{"compound": "As2 Pd2 Sr1", "space_group": "I4/mmm, #139", "system": "(100) slab, 8.7 Å slab", "method": "optB88-vdW", "surface energy σ [J/m^2]": 0.9}
{"compound": "GdCuAl3", "space_group": "I4mm", "system": "(100) surface, 8.3 Å film", "method": "SevenNet-l3i5 (machine-learned potential)", "surface energy σ [J/m^2]": 1.1}
{"compound": "LiAlO2", "space_group": "P41212", "system": "(001) surface, 9.4 Å film", "method": "PBEsol+D3(BJ)", "remark": "doubtful: it includes the strain energy of another functional's geometry", "surface energy σ [J/m^2]": 2.0}
{"compound": "Cd1 Sb2 Sn1", "space_group": "P3m1, #156", "system": "(11-20) slab, 4.6 Å slab", "method": "DFT (PBEsol)", "surface energy σ [J/m^2]": 0.3}